Simulation summary

We ran ωB97M-V//ωB97X-D3(BJ) on gaseous iPr (name: isopropyl radical) (remark: more diffuse functions might bind the anion more; the ion is at best metastable) and found that its proportion of C 2p character in the extra electron's orbital in the optimised anion structure is 71 %, its proportion of H 1s character in the extra electron's orbital in the optimised anion structure is 16 %, its proportion of C 2s character in the extra electron's orbital in the optimised anion structure is 7 %, its proportion of the additional electron's orbital in the relaxed negative ion not described by the free atoms' occupied shells is 6 % and its excess-electron orbital RMS radius (optimised anion) is 1.8 Å. We ran ωB97M-V//ωB97X-D3(BJ) on gaseous C2F5COF (name: pentafluoropropionyl fluoride) and found that its proportion of C 2p character in the extra electron's orbital in the optimised anion structure is 42 %, its proportion of O 2p character in the extra electron's orbital in the optimised anion structure is 31 %, its proportion of C 2s character in the extra electron's orbital in the optimised anion structure is 11 %, its proportion of F 2p character in the extra electron's orbital in the optimised anion structure is 8 %, its proportion of the additional electron's orbital in the relaxed negative ion not described by the free atoms' occupied shells is 8 % and its excess-electron orbital RMS radius (optimised anion) is 1.6 Å. When gaseous W(CO)4(NCMe) (name: (acetonitrile)tetracarbonyltungsten) is calculated with ωB97M-V//ωB97X-D3(BJ), the proportion of C 2p character in the extra electron's orbital in the optimised anion structure is 42 %, the proportion of W 5d character in the extra electron's orbital in the optimised anion structure is 23 %, the proportion of O 2p character in the extra electron's orbital in the optimised anion structure is 14 %, the proportion of W 6s character in the extra electron's orbital in the optimised anion structure is 4 %, the proportion of the additional electron's orbital in the relaxed negative ion not described by the free atoms' occupied shells is 10 % and the excess-electron orbital RMS radius (optimised anion) is 2.3 Å. We ran ωB97M-V//ωB97X-D3(BJ) on gaseous Ru(C6H6)(cod) (name: (benzene)(1,5-cyclooctadiene)ruthenium) (remark: the ion is at best metastable) and found that its proportion of C 2p character in the extra electron's orbital in the optimised anion structure is 82 %, its proportion of Ru 4d character in the extra electron's orbital in the optimised anion structure is 7 %, its proportion of the additional electron's orbital in the relaxed negative ion not described by the free atoms' occupied shells is 6 % and its excess-electron orbital RMS radius (optimised anion) is 2.3 Å. We ran ωB97M-V//ωB97X-D3(BJ) on gaseous Ru(CO)4(PF3) (name: tetracarbonyl(trifluorophosphine)ruthenium) and found that its proportion of C 2p character in the extra electron's orbital in the optimised anion structure is 41 %, its proportion of O 2p character in the extra electron's orbital in the optimised anion structure is 22 %, its proportion of Ru 4d character in the extra electron's orbital in the optimised anion structure is 18 %, its proportion of C 2s character in the extra electron's orbital in the optimised anion structure is 10 %, its proportion of the additional electron's orbital in the relaxed negative ion not described by the free atoms' occupied shells is 5 % and its excess-electron orbital RMS radius (optimised anion) is 1.9 Å. We ran ωB97M-V//ωB97X-D3(BJ) on gaseous HfF4(py) (name: tetrafluoro(pyridine)hafnium) and found that its proportion of C 2p character in the extra electron's orbital in the optimised anion structure is 73 %, its proportion of N 2p character in the extra electron's orbital in the optimised anion structure is 20 % and its excess-electron orbital RMS radius (optimised anion) is 2.0 Å. We ran ωB97M-V//ωB97X-D3(BJ) on gaseous CH2=CHCN (name: acrylonitrile) (remark: more diffuse functions might bind the anion more; the ion is at best metastable) and found that its proportion of C 2p character in the extra electron's orbital in the optimised anion structure is 79 %, its proportion of N 2p character in the extra electron's orbital in the optimised anion structure is 16 %, its proportion of the additional electron's orbital in the relaxed negative ion not described by the free atoms' occupied shells is 5 % and its excess-electron orbital RMS radius (optimised anion) is 2.0 Å. When gaseous Mo(CO)4(N2) (name: tetracarbonyl(dinitrogen)molybdenum) is calculated with ωB97M-V//ωB97X-D3(BJ), the proportion of C 2p character in the extra electron's orbital in the optimised anion structure is 35 %, the proportion of Mo 4d character in the extra electron's orbital in the optimised anion structure is 22 %, the proportion of O 2p character in the extra electron's orbital in the optimised anion structure is 13 %, the proportion of N 2p character in the extra electron's orbital in the optimised anion structure is 12 %, the proportion of Mo 5s character in the extra electron's orbital in the optimised anion structure is 5 % and the proportion of the additional electron's orbital in the relaxed negative ion not described by the free atoms' occupied shells is 8 %.